DFT results

At the r2SCAN meta-GGA level, Ge2STe [Cm] (-1% biaxial strain in the (001) plane) (remark: doubtful: it relaxed to a cell whose proportions differ from the given one's by over 8%) shows a volume per atom of 24.7 Å^3/atom.
At the DFT-LDA level, CaScCu<sub>2</sub>Si<sub>2</sub> [No. 164] shows a density of states N(E) averaged over approximately E<sub>F</sub> ± 0.2 eV of 0.397 states/eV per atom.
At the r2SCAN meta-GGA level, Fe2BiNbO6 [R3] (remark: doubtful: it includes the strain energy of another functional's geometry) shows an enthalpy of formation of -1.79 eV per atom.
At the mBEEF level, ZrAuCu<sub>4</sub> [No. 216] shows a volume per atom of 13.6 Å^3/atom.
According to HSE06+D3(BJ), VF<sub>2</sub>Cl<sub>2</sub> [No. 13] (at p = 1.5 GPa) has a computed bandgap energy of 2.18 eV.
According to HSE06+D3, Mg2Al2S3Te2 [P-3m1] (-1.6% biaxial strain in the (0001) plane) has a wavenumber of the lowest-lying optical phonon at the Brillouin zone centre (negative if imaginary) of 30.24 cm-1.
At the DSH level, O4PbPt [I4_1md, #109] shows a computed bandgap energy of 2.40 eV.
At the r2SCAN meta-GGA level, KCoTe2 [R3m] (on the lattice of KCoSe2) shows a wavenumber of the lowest-lying optical phonon at the Brillouin zone centre (negative if imaginary) of 141.0 cm-1.
According to r2SCAN meta-GGA, rutile-type IrO<sub>2</sub> has a bulk resistivity × MFP, c direction of 16.04 10⁻¹⁶ Ω m².
According to r2SCAN meta-GGA, Pb<sub>2</sub>Sn<sub>2</sub>Se<sub>2</sub>TeS [No. 8] has a volume per atom of 29.3 Å^3/atom.
At the PET-OMAD-S (machine-learned potential) level, Si<sub>5</sub>C [No. 119] (under biaxial strain of +0.75% in the (001) plane) shows an elastic strain energy of 1.022 meV/atom and an average in-plane stress (tensile positive) of 1.309 GPa.
At the PET-OMat-S (machine-learned potential) level, NbMo<sub>4</sub>Si [No. 38] (uniaxial strain ε = +1% along [001]) (remark: without LO-TO splitting) shows a highest optical phonon frequency at Γ of 277 cm-1.
At the r2SCAN+D3(BJ) level, NaAgF2 [P21/m] (+2% uniaxial strain along [100]) shows an elastic strain energy of 1.108 meV/atom and a uniaxial tensile stress (negative in compression) of 1.329 GPa.
At the HSE06 hybrid DFT level, L12 AlCu<sub>3</sub> [No. 221] shows a density of states N(E) averaged over approximately E<sub>F</sub> ± 0.2 eV of 0.239 states/eV per atom and an average Fermi velocity of 13.25 10⁵ m/s.
At the LDA (VWN) level, HgSbP [P3m1] shows a density of states N(E) averaged over approximately E<sub>F</sub> ± 0.2 eV of 0.294 states/eV per atom and an average Fermi velocity of 9.467 10⁵ m/s.
At the PET-OMat-S (machine-learned potential) level, ZnIn4Sb4S [R3m] shows a volume per atom of 33.7 Å^3/atom.